DFT results

1. ScMgHfAg (P4mm): r2SCAN meta-GGA reflectance at a wavelength of 450 nm 62 %, reflectance at a wavelength of 550 nm 55 %, reflectance at a wavelength of 633 nm 66 %, reflectance at a wavelength of 650 nm 66 %
2. Au4 Cu5 Pd1 (P4/mmm, No. 123): r2SCAN meta-GGA reflectance at a wavelength of 450 nm 54 %, reflectance at a wavelength of 550 nm 64 %, reflectance at a wavelength of 633 nm 71 %, reflectance at a wavelength of 650 nm 72 %
3. B2 Ga1 Ta3 (P6_3/mmc, No. 194): r2SCAN meta-GGA reflectance at a wavelength of 450 nm 47 %, reflectance at a wavelength of 550 nm 50 %, reflectance at a wavelength of 633 nm 53 %, reflectance at a wavelength of 650 nm 54 %
4. In3 Mg2 Rh3 (Immm, No. 71): r2SCAN meta-GGA reflectance at a wavelength of 450 nm 45 %, reflectance at a wavelength of 550 nm 48 %, reflectance at a wavelength of 633 nm 52 %, reflectance at a wavelength of 650 nm 52 %